Simulation summary

Ag₂Mo₂O₇ (space group P-1), Mn_Ag (5-fold site), 1 in 8; DFT-PBEsol; energy of substitution: -1.51 eV
La₅Y₃Sb₈ (space group R-3m), Sc_Y, 1 in 6; DFT-r2SCAN; energy of substitution: 0.84 eV
YFeC (space group P4₂/mmc), Sr_Y, 1 in 8; TM (remark: doubtful: it includes the strain energy of another functional's geometry); energy of substitution: 2.54 eV
Ti₂TaW₂N₅ (space group P3m1), P_N (next to 3 Ta and 3 Ti), 1 in 20; PET-MAD-S 1.6 (machine-learned potential); energy of substitution: 3.57 eV
Ba₃MgAg₂ (space group P4/mmm), Pt_Ag, 1 in 8; DFT-r2SCAN; energy of substitution: -1.13 eV
Hf₂ZrAgN (space group P2/m), P_N, 1 in 6; DFT-HSE06; energy of substitution: 3.00 eV
Ca₂CoNiN₂ (space group P4₂/mnm), O_N, 1 in 8; r²SCAN+rVV10 (remark: doubtful: it includes the strain energy of another functional's geometry); energy of substitution: -2.46 eV
BaZnGa (space group P6₃/mmc), Cs_Ba, 1 in 8; DFT-HSE06; energy of substitution: 1.80 eV
ScTiIr (space group P31m), W_Ti, 1 in 9; DFT-PBEsol; energy of substitution: 1.03 eV
Cd₃HgSe₂Te₂ (space group Pm), Sb_Se (next to 3 Cd and 1 Hg), 1 in 8; MACE-MPA-0 (machine-learned potential); energy of substitution: 1.26 eV
MnGaGe (space group P4/nmm), Ti_Mn, 1 in 8; DFT-r2SCAN (remark: doubtful: it includes the strain energy of another functional's geometry); energy of substitution: -1.09 eV
YZr₃Al₈ (space group P3m1), vanadium dopant on a Zr site (next to 12 Al, 3 Y and 1 Zr), 1 in 9; PET-OMat-S (machine-learned potential); energy of substitution: 1.61 eV
Ta₅Si₃ (space group Fmmm), Mn_Si (10-fold site), 1 in 12; DFT-r2SCAN; energy of substitution: 1.88 eV
D03 Fe₃Ga, Ag_Ga, 1 in 8; DFT-r2SCAN; energy of substitution: 1.80 eV
CaPt4Ga6 (space group P-6m2), Si substituting for Ga (5-fold site), 1 in 18; DFT-HSE06; energy of substitution: 0.05 eV
YAlGeO₅ (space group Pbam), N_O (next to 2 Ge), 1 in 20; DFT (LDA) (remark: doubtful: it includes the strain energy of another functional's geometry); energy of substitution: 5.43 eV
MgFeBi₂O₆ (space group R3), Sn_Bi (site 2 of 2), 1 in 8; DFT-r2SCAN (remark: doubtful: the cells may differ in a second way, such as a distortion that only some of them made, so their differences needn't come from the stated change); energy of substitution: -1.84 eV
FePt3 (space group P4/mmm), Na substituting for Fe, 1 in 8; MACE-MPA-0 (machine-learned potential); energy of substitution: 0.43 eV
Ga₅Al₃P₃As₅ (space group P3m1), Si_Ga (site 1 of 5), 1 in 15; DFT (LDA) (remark: doubtful: it includes the strain energy of another functional's geometry); energy of substitution: 1.27 eV
chalcopyrite AgGaS₂, B_Ga, 1 in 8; MACE-MPA-0 (machine-learned potential); energy of substitution: 1.44 eV
CuNb2O6 (space group P-1), Au substituting for Cu, 1 in 4; DFT-HSE06 (remark: not the ground state); energy of substitution: 2.30 eV
ordered Cd₀.₅Hg₀.₅S (space group P3m1), Bi_S (next to 4 Cd), 1 in 16; DFT-HSE06 (remark: doubtful: it includes the strain energy of another functional's geometry); energy of substitution: 3.20 eV
IrAlF₆ (space group R-3), Ru_Ir, 1 in 4; mBEEF (remark: doubtful: it includes the strain energy of another functional's geometry); energy of substitution: -2.00 eV
YIrAl₄Si₂ (space group P4/mmm), Zn_Al, 1 in 16; r²SCAN+rVV10 (remark: doubtful); energy of substitution: 0.36 eV